Computed values

Task: estimate the optB86b-vdW result for YOCl (Pmmn).
Answer: net spin moment 0.00 μB per atom

Q: What does r2SCAN+rVV10 give for HgAu2O2 (C2/c)?
A: The net spin moment is 0.00 μB per atom.

Q: What does r²SCAN give for Mn2Ni2SbAs (I-42d)?
A: The net spin moment is 1.34 μB per atom.

Task: estimate the r²SCAN result for Tm2S3 (R-3) (remark: 4f moments left out).
Answer: net spin moment 0.00 μB per atom

Task: estimate the r²SCAN result for Ti5Pt3C (P6_3/mcm).
Answer: net spin moment 0.00 μB per atom

Q: What does PBE give for Zr2Al3C4 (P6_3/mmc)?
A: The net spin moment is 0.00 μB per atom.

Q: What does r2SCAN+U give for CaUF6 (Amm2) (remark: the magnetic order is undecided)?
A: The net spin moment is 0.25 μB per atom.

Task: estimate the r2SCAN+U result for Mn4Al5Cr3O16 (Pm).
Answer: net spin moment 0.25 μB per atom